compound, symmetry, system, theory, remark, result
α-quartz SiO2, P3221, "As on O's site, net spin 1 μB at charge +2 and 0 μB at charge +1, in a metastable form at charge +1", DFT-HSE06, it has rearranged away from the named sites; a lower state was found; such values missed their lab check, "relaxation energy (charge +2, from the geometry of charge +1) 0.99 eV; Huang Rhys factor (charge +2, from the geometry of charge +1) 21; effective phonon energy (charge +2, along the +2/+1 configuration coordinate) 35 meV; relaxation energy (charge +1, from the geometry of charge +2) 1.01 eV; Huang Rhys factor (charge +1, from the geometry of charge +2) 22; effective phonon energy (charge +1, along the +2/+1 configuration coordinate) 34 meV"
bixbyite In2O3, Ia-3, "Be on In's site, on the In site with 6 O neighbours at a mean 2.19 Å, net spin 2 μB at charge +1 and 1 μB at charge 0", DFT-r2SCAN, the same atoms are lower as another defect; from an extrapolated curve; such values missed their lab check, "relaxation energy (charge +1, from the geometry of charge 0) 0.56 eV; Huang Rhys factor (charge +1, from the geometry of charge 0) 17"
baddeleyite-type HfO2, -, "hafnium-site cadmium, total magnetic moment 2 μB for q = +2 and 1 μB for q = +1", DD-r2SCAN, the same atoms are lower as another defect; from an extrapolated curve; such values missed their lab check, "relaxation energy (charge +2, from the geometry of charge +1) 1.10 eV; Huang Rhys factor (charge +2, from the geometry of charge +1) 35"
InGaZnO4, "P2/m, No. 10", "oxygen-site selenium, cation-ordered structure, O site coordinated by 2 Ga + 2 Zn (mean distance 2.03 Å), total magnetic moment 0 μB for q = +2 and 1 μB for q = +1", DD-r2SCAN, one charge is never the lowest (negative U); from an extrapolated curve; such values missed their lab check, "relaxation energy (charge +1, from the geometry of charge +2) 2.83 eV"
beta-Ga2O3, "C2/m, No. 12", "gallium-site lithium, Ga site type: 4 × O at mean 1.84 Å, spin polarization 1 μB at q = -1 and 0 μB at q = -2, metastable minimum used for q = -2", DFT-r2SCAN, such values missed their lab check, "relaxation energy (charge -1, from the geometry of charge -2) 0.57 eV; Huang Rhys factor (charge -1, from the geometry of charge -2) 12; effective phonon energy (charge -1, along the -1/-2 configuration coordinate) 33 meV; relaxation energy (charge -2, from the geometry of charge -1) 0.73 eV; Huang Rhys factor (charge -2, from the geometry of charge -1) 14; effective phonon energy (charge -2, along the -1/-2 configuration coordinate) 40 meV"
3C-SiC, F-43m, "vacancy of Si, net spin 2 μB at charge 0 and 3 μB at charge -1, in a metastable form at charge 0", DFT-HSE06, may be a broken-symmetry spin state; such values missed their lab check, "relaxation energy (charge 0, from the geometry of charge -1) 0.23 eV; Huang Rhys factor (charge 0, from the geometry of charge -1) 3.5; effective phonon energy (charge 0, along the 0/-1 configuration coordinate) 53 meV; relaxation energy (charge -1, from the geometry of charge 0) 0.23 eV; Huang Rhys factor (charge -1, from the geometry of charge 0) 3.5; effective phonon energy (charge -1, along the 0/-1 configuration coordinate) 53 meV"
beta-Si3N4, P63/m, "vanadium (V, which isn't a vacancy) on Si's site, net spin 2 μB at charge -1 and 3 μB at charge -2", DFT-HSE06, such values missed their lab check, "relaxation energy (charge -1, from the geometry of charge -2) 0.73 eV; Huang Rhys factor (charge -1, from the geometry of charge -2) 9.8; effective phonon energy (charge -1, along the -1/-2 configuration coordinate) 63 meV; relaxation energy (charge -2, from the geometry of charge -1) 0.68 eV; Huang Rhys factor (charge -2, from the geometry of charge -1) 9.7; effective phonon energy (charge -2, along the -1/-2 configuration coordinate) 58 meV"
monoclinic ZrO2, -, "zirconium-site rhenium, total magnetic moment 0 μB for q = +3 and 1 μB for q = +2", DFT-r2SCAN, such values missed their lab check, "relaxation energy (charge +3, from the geometry of charge +2) 0.74 eV; Huang Rhys factor (charge +3, from the geometry of charge +2) 14; effective phonon energy (charge +3, along the +3/+2 configuration coordinate) 43 meV; relaxation energy (charge +2, from the geometry of charge +3) 0.81 eV; Huang Rhys factor (charge +2, from the geometry of charge +3) 16; effective phonon energy (charge +2, along the +3/+2 configuration coordinate) 43 meV"
diamond cubic Si, Fd-3m, "Se on Si's site next to interstitial O, net spin 1 μB at charge +1 and 0 μB at charge 0", DFT-r2SCAN, such values missed their lab check, "relaxation energy (charge +1, from the geometry of charge 0) 0.02 eV; Huang Rhys factor (charge +1, from the geometry of charge 0) 0.60; effective phonon energy (charge +1, along the +1/0 configuration coordinate) 28 meV; relaxation energy (charge 0, from the geometry of charge +1) 0.02 eV; Huang Rhys factor (charge 0, from the geometry of charge +1) 0.57; effective phonon energy (charge 0, along the +1/0 configuration coordinate) 27 meV"
C, Fd-3m, "Ni on C's site, net spin 0 μB at charge +2 and 1 μB at charge +1", HISS, such values missed their lab check, "relaxation energy (charge +2, from the geometry of charge +1) 0.28 eV; Huang Rhys factor (charge +2, from the geometry of charge +1) 6.3; effective phonon energy (charge +2, along the +2/+1 configuration coordinate) 44 meV; relaxation energy (charge +1, from the geometry of charge +2) 0.26 eV; Huang Rhys factor (charge +1, from the geometry of charge +2) 6.0; effective phonon energy (charge +1, along the +2/+1 configuration coordinate) 44 meV"
alpha-Al2O3, -, "aluminum-site rhodium, total magnetic moment 2 μB for q = -2 and 1 μB for q = -3", HISS, one charge is never the lowest (negative U); a lower electronic state was found; such values missed their lab check, "relaxation energy (charge -2, from the geometry of charge -3) 2.97 eV; relaxation energy (charge -3, from the geometry of charge -2) 2.04 eV"
hexagonal GaN, -, "gallium vacancy defect, total magnetic moment 3 μB for q = 0 and 2 μB for q = -1", HISS, the spin is unsure; such values missed their lab check, "relaxation energy (charge 0, from the geometry of charge -1) 0.68 eV; Huang Rhys factor (charge 0, from the geometry of charge -1) 16; effective phonon energy (charge 0, along the 0/-1 configuration coordinate) 37 meV; relaxation energy (charge -1, from the geometry of charge 0) 0.71 eV; Huang Rhys factor (charge -1, from the geometry of charge 0) 16; effective phonon energy (charge -1, along the 0/-1 configuration coordinate) 39 meV"